Simulation summary

PET-MAD-S 1.6 (machine-learned potential) gives In6P5As (C222) a Hill shear modulus of 28.68 GPa, a modulus of elasticity (Hill average) of 74.69 GPa, a Hill-averaged Poisson ratio of 0.302, an empirical-model Hv of 4.330 GPa, a vL (polycrystal) of 4.562 km s⁻¹ and a S-wave velocity of the polycrystalline material of 2.429 km s⁻¹.

PET-MAD-S 1.6 (machine-learned potential) gives AuAlN2 (R3m) a Hill shear modulus of 45.66 GPa, a modulus of elasticity (Hill average) of 125.1 GPa, a C11 of 239.2 GPa, a C12 of 122.5 GPa, a C13 of 106.8 GPa and a C33 of 298.8 GPa.

PBE+D3(BJ) predicts that trigonal Ga₂S₃ (P3̄m1) has a Hill shear modulus of 23.13 GPa, a modulus of elasticity (Hill average) of 59.36 GPa, a C11 of 149.3 GPa, a C12 of 49.99 GPa, a C13 of 12.89 GPa and a C33 of 44.74 GPa.

SevenNet-l3i5 (machine-learned potential) predicts that hexagonal Mg₄AsI₅ (P6̄2m) has a Hill shear modulus of 6.78 GPa, a modulus of elasticity (Hill average) of 18.60 GPa, a C11 of 28.67 GPa, a C12 of 25.26 GPa, a C13 of 13.85 GPa and a C33 of 56.27 GPa.

PET-OMAD-S+D3(BJ) (machine-learned potential) predicts that trigonal InGa₃Te₄ (P3m1) has a Hill shear modulus of 19.33 GPa, a modulus of elasticity (Hill average) of 48.73 GPa, a C11 of 68.66 GPa, a C12 of 24.53 GPa, a C13 of 16.99 GPa and a C33 of 54.57 GPa.

PET-MAD-S 1.6 (machine-learned potential) gives rhombohedral In₂BAl₂As₅ (R3m) a Hill shear modulus of 33.97 GPa, a modulus of elasticity (Hill average) of 87.19 GPa, a C11 of 107.3 GPa, a C12 of 45.46 GPa, a C13 of 37.57 GPa and a C33 of 151.8 GPa.

Stillinger-Weber (force field) predicts that trigonal HgZn₇S₆Te₂ (P3m1) has a Hill shear modulus of 34.59 GPa, a modulus of elasticity (Hill average) of 93.15 GPa, a C11 of 175.4 GPa, a C12 of 90.17 GPa, a C13 of 67.21 GPa and a C33 of 128.9 GPa.

SevenNet-0 (machine-learned potential) gives Ga4Al2P3Sb3 (P-4m2) a Hill shear modulus of 20.83 GPa, a modulus of elasticity (Hill average) of 55.73 GPa, a C11 of 86.64 GPa, a C12 of 35.33 GPa, a C13 of 46.45 GPa and a C33 of 87.01 GPa.